Calculated properties

crystal	system	functional	remark	result
a shorted capacitor of wurtzite Al0.67Sc0.33N (0001) between Pt(111) electrodes	8 cation planes thick, ordered alloy with zigzag chains of the rarer cation, fcc Pt strained to fit the film, abrupt single-domain model, with Nb in place of the metal of the electrode's first plane at its top interface, polarized toward the top interface, at the interface that the polarization points away from	r²SCAN+rVV10	not checked against measurements; an electrode reconstructed	distance from the film's outermost cations to the electrode's first plane 2.57 Å; buckling of the electrode's first plane 0.40 Å; Bader charge of the nearer half of the electrode 0.17 e/nm²; mean Bader charge of the film's outermost N -1.82 e; greatest height of the film's N beyond its outermost cations 0.49 Å
a shorted capacitor of tetragonal (P4mm) PbZr0.5Ti0.5O3 (001) between Co-ended CoAl(001) electrodes	17 cation planes thick, ending in PbO, ordered alloy, CsCl-type CoAl strained to fit the film, abrupt single-domain model, at the interface that the polarization points away from	r²SCAN+rVV10	not checked against measurements	distance from the film's outermost cations to the electrode's first plane 2.38 Å; buckling of the electrode's first plane 0.22 Å; Bader charge of the nearer half of the electrode 1.98 e/nm²; mean Bader charge of the film's outermost O -1.15 e; greatest height of the film's O beyond its outermost cations 0.54 Å
N-terminated TiN(111) / ZrO2 (001) (monoclinic, space group P21/c) / N-terminated TiN(111) capacitor with shorted electrodes	8 cation planes thick, clamped to the polar phase's lattice, twofold axis a along the polar phase's long axis, rock-salt TiN strained to fit the film, abrupt single-domain model, at the wider of its two interfaces	r²SCAN+rVV10	not checked against measurements; the film didn't stay uniform, so its phase and any polarization are only the starting ones; an electrode reconstructed; the film reconstructed here	distance from the film's outermost cations to the electrode's first plane 2.92 Å; buckling of the electrode's first plane 0.40 Å; Bader charge of the nearer half of the electrode -0.19 e/nm²; mean Bader charge of the film's outermost O -1.27 e; greatest height of the film's O beyond its outermost cations 0.99 Å
a shorted capacitor of wurtzite Zn0.67Mg0.33O (0001) between Ni-ended NiAl(001) electrodes	8 cation planes thick, ordered alloy with zigzag chains of the rarer cation, CsCl-type NiAl strained to fit the film, abrupt single-domain model, at the interface that the polarization points away from	r²SCAN+rVV10	not checked against measurements	distance from the film's outermost cations to the electrode's first plane 2.42 Å; buckling of the electrode's first plane 0.10 Å; Bader charge of the nearer half of the electrode 3.06 e/nm²; mean Bader charge of the film's outermost O -1.32 e; greatest height of the film's O beyond its outermost cations 0.75 Å
short-circuited TiN(001)/PbZr0.5Ti0.5O3(001)/TiN(001) heterostructure with PbZr0.5Ti0.5O3 in the tetragonal P4mm phase	16 cation planes thick, ending in (Zr,Ti)O2 below and PbO above, ordered alloy, rock-salt TiN strained to fit the film, abrupt single-domain model, polarized toward the top interface, at the interface that the polarization points toward	r²SCAN+rVV10	not checked against measurements; the electrode is strained by up to 5.5%	distance from the film's outermost cations to the electrode's first plane 2.89 Å; buckling of the electrode's first plane 0.18 Å; Bader charge of the nearer half of the electrode 0.34 e/nm²; mean Bader charge of the film's outermost O -1.23 e; greatest height of the film's O beyond its outermost cations -0.26 Å
ferroelectric o-phase (Pca21) ZrO2 (001) layer between two grounded W (110) contacts	8 cation planes thick, bcc W strained to fit the film, abrupt single-domain model, polarization counted from cubic fluorite, with 1/2 O removed and 1/2 N added for each outermost cation at its top interface, polarized away from the top interface, at the interface that the polarization points toward	r²SCAN+rVV10	not checked against measurements	distance from the film's outermost cations to the electrode's first plane 2.55 Å; buckling of the electrode's first plane 0.34 Å; Bader charge of the nearer half of the electrode -0.03 e/nm²; mean Bader charge of the film's outermost O -1.26 e; greatest height of the film's O beyond its outermost cations 0.92 Å
V(110)/w-GaN(0001)/V(110) capacitor in short circuit	8 cation planes thick, bcc V strained to fit the film, single domain, at the interface that the polarization points away from	r²SCAN+rVV10	not checked against measurements; an interface reacted	distance from the film's outermost cations to the electrode's first plane 2.29 Å; buckling of the electrode's first plane 0.51 Å; Bader charge of the nearer half of the electrode 12.87 e/nm²; mean Bader charge of the film's outermost N -1.63 e; greatest height of the film's N beyond its outermost cations 3.35 Å
a shorted capacitor of tetragonal (P4mm) PbZr0.5Ti0.5O3 (001) between Al(001) electrodes	16 cation planes thick, ending in (Zr,Ti)O2 below and PbO above, ordered alloy, fcc Al strained to fit the film, abrupt single-domain model, polarized toward the top interface, at the interface that the polarization points toward	r²SCAN+rVV10	not checked against measurements; an electrode reconstructed	distance from the film's outermost cations to the electrode's first plane 2.14 Å; buckling of the electrode's first plane 1.44 Å; Bader charge of the nearer half of the electrode 1.94 e/nm²; mean Bader charge of the film's outermost O -1.30 e; greatest height of the film's O beyond its outermost cations -0.70 Å
ferroelectric t-PbTiO3(001) (P4mm) between (001)-oriented platinum plates with no voltage across them	17 cation planes thick, ending in TiO2, fcc Pt strained to fit the film, abrupt single-domain model, with Al in place of all the outermost cations at its top interface, polarized toward the top interface, at the interface that the polarization points toward	r²SCAN+rVV10	not checked against measurements	distance from the film's outermost cations to the electrode's first plane 2.20 Å; buckling of the electrode's first plane 0.00 Å; Bader charge of the nearer half of the electrode -0.45 e/nm²; mean Bader charge of the film's outermost O -1.40 e; greatest height of the film's O beyond its outermost cations -0.05 Å
ferroelectric o-phase (Pca21) Hf0.5Zr0.5O2 (001) layer between two grounded N-terminated TiN (111) contacts	8 cation planes thick, ordered alloy, rock-salt TiN strained to fit the film, abrupt single-domain model, polarization counted from cubic fluorite, with 1/2 H added for each outermost cation at its top interface, polarized toward the top interface, at the interface that the polarization points away from	r²SCAN+rVV10	not checked against measurements; an electrode reconstructed	distance from the film's outermost cations to the electrode's first plane 3.65 Å; buckling of the electrode's first plane 0.24 Å; Bader charge of the nearer half of the electrode 2.58 e/nm²; mean Bader charge of the film's outermost O -1.28 e; greatest height of the film's O beyond its outermost cations 1.37 Å
a shorted capacitor of polar (Pca21) Hf0.5Zr0.5O2 (001) on Ti-ended TiN(111) and under Al(111)	8 cation planes thick, ordered alloy, rock-salt TiN and fcc Al strained to fit the film, abrupt single-domain model, polarization counted from cubic fluorite, polarized away from the top interface, at the interface that the polarization points away from	r²SCAN+rVV10	not checked against measurements; the top electrode is strained by up to 6.9%; an electrode reconstructed; the film became distorted at an interface	distance from the film's outermost cations to the electrode's first plane 3.05 Å; buckling of the electrode's first plane 0.22 Å; Bader charge of the nearer half of the electrode 3.63 e/nm²; mean Bader charge of the film's outermost O -1.46 e; greatest height of the film's O beyond its outermost cations 1.20 Å
a shorted capacitor of polar (Pca21) ZrO2 (001) between N-ended HfN(111) electrodes	8 cation planes thick, rock-salt HfN strained to fit the film, abrupt single-domain model, polarization counted from cubic fluorite, at the interface that the polarization points toward	r²SCAN+rVV10	not checked against measurements; an electrode reconstructed; the film reconstructed here	distance from the film's outermost cations to the electrode's first plane 2.36 Å; buckling of the electrode's first plane 1.30 Å; Bader charge of the nearer half of the electrode -1.95 e/nm²; mean Bader charge of the film's outermost O -1.29 e; greatest height of the film's O beyond its outermost cations 0.21 Å
short-circuited Rh/o-Hf0.5Zr0.5O2/Rh heterostructure (polar Pca2_1 phase, all layers (111)-oriented)	6 cation planes thick, ordered alloy, fcc Rh strained to fit the film, abrupt single-domain model, polarization counted from cubic fluorite, with 1/2 H added for each outermost cation at its top interface, polarized away from the top interface, at the interface that the polarization points away from	r²SCAN+rVV10	not checked against measurements	distance from the film's outermost cations to the electrode's first plane 3.05 Å; buckling of the electrode's first plane 0.17 Å; Bader charge of the nearer half of the electrode 1.55 e/nm²; mean Bader charge of the film's outermost H -0.18 e; mean Bader charge of the film's outermost O -1.23 e; greatest height of the film's H beyond its outermost cations 2.26 Å
a shorted capacitor of polar (Pca21) Hf0.5Zr0.5O2 (111) between Ir(111) electrodes	6 cation planes thick, ordered alloy, fcc Ir strained to fit the film, abrupt single-domain model, polarization counted from cubic fluorite, with 1/2 F added for each outermost cation at its top interface, polarized toward the top interface, at the interface that the polarization points away from	r²SCAN+rVV10	not checked against measurements	distance from the film's outermost cations to the electrode's first plane 2.96 Å; buckling of the electrode's first plane 0.14 Å; Bader charge of the nearer half of the electrode 0.79 e/nm²; mean Bader charge of the film's outermost O -1.21 e; greatest height of the film's O beyond its outermost cations 1.03 Å
a shorted capacitor of polar (Pca21) HfO2 (111) between Ru(0001) electrodes	6 cation planes thick, hcp Ru strained to fit the film, abrupt single-domain model, polarization counted from cubic fluorite, with 1/2 O removed and 1/2 F added for each outermost cation at its top interface, polarized toward the top interface, at the interface that the polarization points away from	r²SCAN+rVV10	not checked against measurements	distance from the film's outermost cations to the electrode's first plane 2.90 Å; buckling of the electrode's first plane 0.14 Å; Bader charge of the nearer half of the electrode 1.27 e/nm²; mean Bader charge of the film's outermost O -1.24 e; greatest height of the film's O beyond its outermost cations 0.98 Å
shorted capacitor of monoclinic (P21/c) HfO2 (001) between RuAl(110) electrodes	8 cation planes thick, clamped to the polar phase's lattice, twofold axis a along the polar phase's long axis, CsCl-type RuAl strained to fit the film, abrupt single-domain model, at the narrower of its two interfaces	r²SCAN+rVV10	not checked against measurements	distance from the film's outermost cations to the electrode's first plane 2.65 Å; buckling of the electrode's first plane 0.43 Å; Bader charge of the nearer half of the electrode 1.75 e/nm²; mean Bader charge of the film's outermost O -1.36 e; greatest height of the film's O beyond its outermost cations 1.28 Å
ferroelectric o-phase (Pca21) Hf0.5Zr0.5O2 (001) layer between two grounded Ta-terminated TaN (111) contacts	8 cation planes thick, ordered alloy, rock-salt TaN strained to fit the film, abrupt single-domain model, polarization counted from cubic fluorite, with 1/2 F added for each outermost cation at its top interface, polarized toward the top interface, at the interface that the polarization points away from	r²SCAN+rVV10	not checked against measurements; an electrode reconstructed	distance from the film's outermost cations to the electrode's first plane 2.80 Å; buckling of the electrode's first plane 0.12 Å; Bader charge of the nearer half of the electrode 4.95 e/nm²; mean Bader charge of the film's outermost O -1.35 e; greatest height of the film's O beyond its outermost cations 1.58 Å
a shorted capacitor of tetragonal (P4mm) KNbO3 (001) between SrO-ended SrNbO3(001) electrodes	17 cation planes thick, ending in NbO2, cubic perovskite SrNbO3 strained to fit the film, started as one domain, polarity named as it started, at the interface that the polarization points away from	r²SCAN+rVV10	not checked against measurements; the film split into two opposed domains, so its polarization and field are only means	distance from the film's outermost cations to the electrode's first plane 2.09 Å; buckling of the electrode's first plane 0.16 Å; Bader charge of the nearer half of the electrode 1.98 e/nm²; mean Bader charge of the film's outermost O -1.31 e; greatest height of the film's O beyond its outermost cations 0.26 Å
ferroelectric o-phase (Pca21) HfO2 (001) layer between two grounded W (110) contacts	8 cation planes thick, bcc W strained to fit the film, abrupt single-domain model, polarization counted from cubic fluorite, with 1/2 O removed for each outermost cation at its top interface, polarized away from the top interface, at the interface that the polarization points toward	r²SCAN+rVV10	not checked against measurements	distance from the film's outermost cations to the electrode's first plane 2.55 Å; buckling of the electrode's first plane 0.35 Å; Bader charge of the nearer half of the electrode -0.21 e/nm²; mean Bader charge of the film's outermost O -1.25 e; greatest height of the film's O beyond its outermost cations 0.86 Å
ferroelectric o-phase (Pca21) ZrO2 (001) layer between two grounded Mo (110) contacts	8 cation planes thick, bcc Mo strained to fit the film, abrupt single-domain model, polarization counted from cubic fluorite, with 1/2 O removed and 1/2 F added for each outermost cation at its top interface, polarized toward the top interface, at the interface that the polarization points toward	r²SCAN+rVV10	not checked against measurements	distance from the film's outermost cations to the electrode's first plane 2.57 Å; buckling of the electrode's first plane 0.32 Å; Bader charge of the nearer half of the electrode -1.18 e/nm²; mean Bader charge of the film's outermost F -0.82 e; mean Bader charge of the film's outermost O -1.27 e; greatest height of the film's F beyond its outermost cations 0.48 Å
a shorted capacitor of polar (Pca21) ZrO2 (111) between Ru(0001) electrodes	6 cation planes thick, hcp Ru strained to fit the film, abrupt single-domain model, polarization counted from cubic fluorite, with 1/2 O removed and 1/2 N added for each outermost cation at its top interface, polarized toward the top interface, at the interface that the polarization points away from	r²SCAN+rVV10	not checked against measurements	distance from the film's outermost cations to the electrode's first plane 2.87 Å; buckling of the electrode's first plane 0.14 Å; Bader charge of the nearer half of the electrode 1.23 e/nm²; mean Bader charge of the film's outermost O -1.25 e; greatest height of the film's O beyond its outermost cations 0.95 Å
wurtzite ZnO(0001) slab between two IrAl(110) contacts held at equal potential	8 cation planes thick, CsCl-type IrAl strained to fit the film, abrupt single-domain model, at the interface that the polarization points away from	r²SCAN+rVV10	not checked against measurements; the electrode is strained by up to 6.5%; an electrode reconstructed	distance from the film's outermost cations to the electrode's first plane 2.76 Å; buckling of the electrode's first plane 1.25 Å; Bader charge of the nearer half of the electrode 5.01 e/nm²; mean Bader charge of the film's outermost O -1.39 e; greatest height of the film's O beyond its outermost cations 0.69 Å
a shorted capacitor of wurtzite GaN (0001) between SrO-ended SrNbO3(001) electrodes	8 cation planes thick, cubic perovskite SrNbO3 strained to fit the film, abrupt single-domain model, at the interface that the polarization points toward	r²SCAN+rVV10	not checked against measurements; an electrode reconstructed	distance from the film's outermost cations to the electrode's first plane 3.34 Å; buckling of the electrode's first plane 0.27 Å; Bader charge of the nearer half of the electrode 2.39 e/nm²; mean Bader charge of the film's outermost N -1.58 e; greatest height of the film's N beyond its outermost cations -0.56 Å
shorted PbTiO3 FeCAP (P4mm phase, (001) orientation) with NbO2-terminated SrNbO3(001) on both sides	17 cation planes thick, ending in PbO, cubic perovskite SrNbO3 strained to fit the film, started as one domain, polarity named as it started, at the interface that the polarization points toward	r²SCAN+rVV10	not checked against measurements; the film split into two opposed domains, so its polarization and field are only means; the relaxation didn't fully converge; the film reconstructed here	distance from the film's outermost cations to the electrode's first plane 2.58 Å; buckling of the electrode's first plane 0.26 Å; Bader charge of the nearer half of the electrode 2.75 e/nm²; mean Bader charge of the film's outermost O -1.25 e; greatest height of the film's O beyond its outermost cations 0.51 Å